Simulation summary

Q: What does HSE06@PBE give for an ordered AlP₀.₅Sb₀.₅(11-20) slab (P3m1) (6.1 Å slab)?
A: The calculated direct band gap is 1.540 eV.

Task: estimate the GGA-PBEsol result for a neutral oxygen monovacancy in magnesium monoxide (MgO) (32-atom supercell, Mg-rich conditions).
Answer: defect formation enthalpy ΔHf 1.25 eV